formula & symmetry & case & theory & result \\
\hline
Fe3CoPtNi & P4mm & +1% biaxial strain in the (001) plane & GGA-PBEsol & calculated band gap 0.00 eV \\
CoNiGeSi & Pmm2 & -1.2% biaxial strain in the (010) plane & GGA-PBEsol & longest distance from Ni to its first shell of neighbours 2.383 Å; strain normal to the (010) plane 1.478 % \\
Zr2InN2 & I4/mmm & at 2 GPa & PET-OMat-S (machine-learned potential) & volume 16.6 Å³ per atom \\
delta′-niobium nitride & P6$_3$/mmc & -2% biaxial strain in the (10-10) plane & SCAN & density of states within about 0.2 eV of the Fermi level 0.173 states/eV per atom; mean Fermi velocity 5.141 10⁵ m/s; energy relative to the unstrained cell 18.54 meV/atom; mean in-plane stress, positive in tension -14.80 GPa \\